Calculations on tetragonal ZnYAsO in No. 129 with a calculation of effective masses (r2SCAN on HSE06's structure, without spin-orbit coupling) yield a depth of the highest opposite-spin valence state below the valence band maximum of 0.00 eV and a direction-averaged effective mass of electrons or holes, whichever is heavier (r2SCAN) of 0.88 m0.
With a calculation of effective masses (r2SCAN on HSE06's structure, without spin-orbit coupling), we obtain for trigonal ScCuS$_2$ in No. 156 a depth of the highest opposite-spin valence state below the valence band maximum of 0.00 eV and a direction-averaged effective mass of electrons or holes, whichever is heavier (r2SCAN) of 1.02 m0.